Computed values

With r2SCAN meta-GGA, we obtain for SbAl2B2As5 [R3m, No. 160] a density of states within about 0.2 eV of the Fermi energy of 0.381 states/eV per atom.

Calculations on PdAuZn [Cm, No. 8] ((001) biaxial strain, ε = -2.25%) with r2SCAN meta-GGA yield a density of states within about 0.2 eV of the Fermi energy of 0.238 states/eV per atom, a strain energy of 10.19 meV/atom and a mean biaxial stress (tension positive) of -4.586 GPa.

Calculations on TiNi4Pt [F-43m] with r2SCAN meta-GGA yield a density of states within about 0.2 eV of the Fermi energy of 0.921 states/eV per atom.

With GGA-PBEsol, we obtain for Zr2Co [I4/mcm, No. 140] a density of states within about 0.2 eV of the Fermi energy of 1.232 states/eV per atom.

Calculations on MoPt2 [I4/mmm, No. 139] (in the TaPt2 lattice) with mTASK yield a density of states within about 0.2 eV of the Fermi energy of 0.736 states/eV per atom and an average Fermi velocity of 2.420 10⁵ m/s.

With GGA-PBEsol, we obtain for LaFe2P2 [I4/mmm, No. 139] (pressure: 6 GPa) a density of states within about 0.2 eV of the Fermi energy of 0.658 states/eV per atom.

Calculations on TiMo2TaSi4 [Pmm2, No. 25] with GGA-PBEsol yield a density of states within about 0.2 eV of the Fermi energy of 0.419 states/eV per atom, a polycrystalline shear modulus in the Voigt-Reuss-Hill approximation of 91.29 GPa, an E_Hill of 235.8 GPa, a ν (Hill average) of 0.292, a polycrystalline longitudinal sound velocity of 6.440 km s⁻¹ and a polycrystalline shear wave velocity of 3.493 km s⁻¹.

With LDA+SOC, we obtain for ZrIrCuIn [F-43m] a density of states within about 0.2 eV of the Fermi energy of 0.711 states/eV per atom and an average Fermi velocity of 3.441 10⁵ m/s.

Calculations on BaLaV2O5 [P4/mmm, No. 123] with MS1 yield a density of states within about 0.2 eV of the Fermi energy of 0.496 states/eV per atom, a spin polarization P close to the Fermi level of 80.52 % and a maximum spin magnetic moment on a single atom of 1.902 Bohr magnetons.

With r2SCAN meta-GGA, we obtain for HfRhIrSn [F-43m] a density of states within about 0.2 eV of the Fermi energy of 0.727 states/eV per atom, an average Fermi velocity of 3.736 10⁵ m/s, a free-carrier plasma energy averaged over all directions of 4.159 eV and a bulk resistivity × MFP, directional mean of 11.87 10⁻¹⁶ Ω m².

Calculations on CoPtCu [Imm2, No. 44] with DFT-LDA yield a density of states within about 0.2 eV of the Fermi energy of 1.041 states/eV per atom, an average Fermi velocity of 2.880 10⁵ m/s, a spin polarization P close to the Fermi level of -67.15 % and a maximum spin magnetic moment on a single atom of 1.642 Bohr magnetons.

With r2SCAN meta-GGA, we obtain for Y4S [R-3m, No. 166] a density of states within about 0.2 eV of the Fermi energy of 1.233 states/eV per atom.